crystal  space group  case  method  work function Φ [eV]
(110) RuSn surface  #221  4.5 Å film  r²SCAN  4.62
(10-10) Ba2PdSn6 surface  #164  17.8 Å film  r2SCAN+SOC  2.96
(110) AgGa2Sc8 surface  #12  8.9 Å film  HSE06  3.26
(100) AlCaMgZn2 surface  #119  10.5 Å film  PBEsol  3.66